Simulation summary

Compound	Symmetry	System	Theory	Remark	Result
Bi₂S₂Te	C2/m, monoclinic	uniaxially strained by +0.75% along [100]	rVV10	doubtful: it relaxed to a cell whose proportions differ from the given one's by over 8%	strain energy 0.268 meV atom⁻¹; uniaxial stress σ (positive in tension) 0.390 GPa
NbNiCu2	P4mm	-	HSE06	without LO-TO splitting	highest optical phonon frequency at Γ 257 cm⁻¹
Nb3Ru4Al	Cmmm	-	SevenNet-0 (machine-learned potential)	doubtful: it relaxed to a cell whose proportions differ from the given one's by over 8%	lowest zone-center optical phonon frequency (negative if imaginary) 38.81 cm⁻¹
CoMnLa₂Si₆	Amm2, orthorhombic	-	MACE-MPA-0 (machine-learned potential)	-	E_form -0.61 eV per atom
WTiSeTe₃	P3m1, trigonal	-	rVV10	-	lowest zone-center optical phonon frequency (negative if imaginary) 19.55 cm⁻¹
InNbHf₂C	P4/mmm, tetragonal	-	PBEsol	-	cell volume per atom 17.3 Å3/atom
ZnK₂Cs₂P₂	R-3m, rhombohedral	-0.75% isotropic strain within the (11-20) plane	PBEsol	-	cell volume per atom 36.8 Å3/atom
FeAuI₄	I-4, tetragonal	-	PBEsol	not the ground state	cell volume per atom 35.7 Å3/atom